{"compound": "H/Si(100)-(2×1) (1 ML, one H per dimer atom)", "system": "surface Si atom (bonded to 3 Si, and to Al of the adsorbate; level with the adsorbate-free surface's top heavy atom) beside the adsorbed product of the step Si-H* + AlMe3 → Si-AlMe2* + CH4, 0.85 nm⁻² coverage", "method": "r2SCAN ΔSCF on r2SCAN+rVV10 geometries", "remark": "its lab check passed, but had no case like this; the product may have lower forms", "core-level Si 2p3/2 binding energy (from the vacuum level of the adsorbate-free surface, calibrated to one measured line) [eV]": 103.64, "core-level Si 2p3/2 binding-energy shift (relative to the substrate's own line) [eV]": -0.21, "initial-state part of the Si 2p3/2 shift (relative to the substrate's own line) [eV]": -0.31, "final-state (screening) part of the Si 2p3/2 shift (relative to the substrate's own line) [eV]": 0.10}